At the GGA-PBEsol level, a Ga substitutional on Zn in Ag2ZnO4 (I41/amd, no. 141) (1 in 4) shows a unit cell dimension a of 5.812 Å, a c of 10.82 Å, an average bond length at the dopant site (4 nearest neighbors) of 1.867 Å and a per-atom volume change ΔV/V0 of 0.217 %.
At the GGA-PBEsol level, Mn substituting for Nb in NbNi2Al (Fm-3m) (1 in 8) shows a unit cell dimension a of 5.905 Å, an average bond length at the dopant site (8 nearest neighbors) of 2.565 Å and a per-atom volume change ΔV/V0 of -0.980 %.
According to PET-OMat-S (machine-learned potential), ordered Sc0.8Ga0.2N (C2/m, no. 12) has a cell volume per atom of 11.2 Å³/atom.
According to AM05, C11b Cr2Al has a D(E) averaged from about 0.4 eV below to about 0.4 eV above EF of 0.767 states/eV per atom.
According to SevenNet-l3i5 (machine-learned potential), the (010) surface of Zr2NiZnGe2 (Immm) (7.7 Å film) has a surface energy σ of 1.53 J/m^2.
At the PBE+D3(BJ) level, an atomically thin sheet of TaSSe (P63mc, no. 186) (1 layer) (remark: doubtful) shows an E_vac − EF of 5.46 eV.
According to SevenNet-l3i5 (machine-learned potential), MgHgSeTe (R3m, no. 160) has an E_f of -0.61 eV/atom.
At the r²SCAN level, the (100) VTaO4 surface (Cmmm, no. 65) (13.2 Å film) shows a D(E) averaged from about 0.2 eV below to about 0.2 eV above EF of 0.333 states/eV per atom, a degree of spin polarisation around EF of 91.22 % and a largest on-site spin moment of 1.984 μB.